Calculations on CaMn2O4 (Fddd) with r2SCAN+U yield a 3d orbital population per Mn atom (occupied states) of 4.9, a Mn 3d-band center vs. VBM (occupied states) of -3.29 eV, a 2p orbital population per O atom (occupied states) of 5.1 and an O 2p-band center vs. VBM (occupied states) of -2.81 eV.

Calculations on Zr3(AsO4)4(O2)2 (P-1) with r²SCAN yield a magnetic moment of 0.00 μ_B/atom.

Calculations on Mn2TaSe6 (C2/m) with r2SCAN+rVV10 yield a ρλ along the worst axis of 62.0 ×10⁻¹⁶ Ω m² and a spin polarisation of the current of 57 %.

Calculations on Nb3W4Mo4 (C2/m) with r²SCAN yield a bare Drude plasma energy of 7.02 eV, an unscreened plasma energy (minimum over polarisation directions) of 6.73 eV, an energy of the lowest plasmon mode of 10.84 eV, a Q_LSP (−ε′/ε″) at 633 nm of 0.12, a solar absorptance at zero transmittance of 34 % and a fraction of daylight transmitted by a 10-nm-thick film of 17 %.